Simulation summary

a-HfO$_2$ at a surface coverage of 6.7 OH/nm², reaction O-H* + InMe3 → O-InMe2* + CH4 (first ligand exchange), 1.19 nm² cell by transition-state theory on r2SCAN+rVV10 (remark: this method missed its lab check on barriers; one patch of a glass that a learned potential made) => log10 k for the surface reaction of the adsorbed reactant (k in s⁻¹, 100 °C) 8.2, log10 k for the surface reaction of the adsorbed reactant (k in s⁻¹, 200 °C) 9.1, log10 k for the surface reaction of the adsorbed reactant (k in s⁻¹, 300 °C) 9.8, log10 k for the surface reaction of the adsorbed reactant (k in s⁻¹, 400 °C) 10.2